According to r2SCAN ΔSCF, a Zn atom (with a share of the trapped electrons; neighbours O at 2.01, 2.18 and 2.45 Å; nearest metal Ga at 2.50 Å; 1.44 Å from the defect) at an O vacancy (charge 0; the missing O was bonded to 2 Ga and 1 Zn; nearest metals Zn at 1.4 Å, Ga at 1.7 Å, Ga at 2.8 Å, Ga at 3.6 Å and In at 3.7 Å) in low-density non-crystalline InGaZnO4 (mass density 5.24 g/cm³) (remark: not checked against measurements; a learned potential made the glass) has a Zn 2p chemical shift in binding energy, referenced to the average of all Zn sites in the defect-free film of 0.69 eV.